Compound, Space group, Functional, Remark, Highest-frequency Γ mode without LO–TO splitting [cm⁻¹]
Al4Nb7Mo, I4/mmm, SevenNet-l3i5 (machine-learned potential), doubtful: it relaxed to a cell whose proportions differ from the given one's by over 8%; without LO-TO splitting, 320